Calculated properties

AsPTe3 (space group No. 12), nanosheet, 3 layers
functional: r2SCAN+D3(BJ)
computed Eg: 0.43 eV

NiIrGe2 (space group No. 31), (100) facet, 5.4 Å film
functional: PW91
computed Eg: 0.00 eV